| Crystal | Space group | Case | Theory | Remark | Result |
|---|---|---|---|---|---|
| AgGaSeSO₈ | Cm, monoclinic | - | GGA-PBEsol | doubtful | hole mass (harmonic mean over directions) 3.304 m_e |
| V₁₀Si₆C | P-31m, trigonal | neutral v(V) center (site 1 of 3), 34-atom cell | HSE | - | density of states within about 0.4 eV of the Fermi level 0.418 states/eV per atom |
| Sr₂AuIn₃ | Cm, monoclinic | neutral V(Au) center, 24-atom cell | r²SCAN | - | density of states within about 0.4 eV of the Fermi level 0.440 states/eV per atom |
| CoPd | R-3m, rhombohedral | (10-11) surface, 9.1 Å film | HSE | - | work function 4.55 eV |
| TlNi₃O₆ | C2/m, monoclinic | - | r2SCAN+rVV10 | - | calculated band gap 0.00 eV |
| SnPb₄Se₅S | C2/m, monoclinic | - | PET-MAD-S 1.6 (machine-learned potential) | - | formation energy -0.51 eV per atom |
| Sc₆Ru₅Co | Immm, orthorhombic | - | GGA-PBEsol | - | volume 15.7 Å³ per atom |
| HfPdCu | - | thin (110)-oriented layer, about 7 Å thick | HSE | - | density of states within about 0.2 eV of the Fermi level 0.503 states/eV per atom |
| LaTaGe | P4/nmm, tetragonal | Ga(Ge) center, 1 in 8 | GGA-PBEsol | - | density of states within about 0.4 eV of the Fermi level 0.792 states/eV per atom |
| CaY₂Al₉ | R-3m, rhombohedral | neutral Y(Al) center (site 2 of 3), 48-atom cell, from the pure elements | revTPSS | doubtful: it includes the strain energy of another functional's geometry | formation energy -0.01 eV |
| BeZnS₂ | Pmn2₁, orthorhombic | (010) surface, 7.2 Å film | WC | - | electron affinity 2.96 eV |
| Ca₆Pt₅Ag | - | thin (010)-oriented layer, about 7 Å thick ({110} on the underlying cubic axes), with Sr for the outermost Ca | GGA-PBEsol | doubtful | density of states within about 0.2 eV of the Fermi level 0.230 states/eV per atom |
| Ti₂Mo₂Ru | I4/mmm, tetragonal | Sc(Ti) center, 1 in 10 | HSE | - | substitution energy 0.87 eV |
| RhCo₃Ni₂Al₆ | C2/m, monoclinic | - | HSEsol | - | magnetic moment 0.30 μB per atom |
| K₂NaNbO₄ | I-4, tetragonal | (100) surface, 8.6 Å film | HSE | doubtful: it includes the strain energy of another functional's geometry | surface energy 0.41 J/m² |
| Co₂TeO₃Cl₂ | P2₁/m, monoclinic | freestanding sheet, 2 layers | r²SCAN | - | electron affinity 5.89 eV |